| Formula | Symmetry | Method | E_form [eV atom⁻¹] |
|---|---|---|---|
| cesium hexafluorostannate | Fm-3m | DFT-r2SCAN | -3.0 |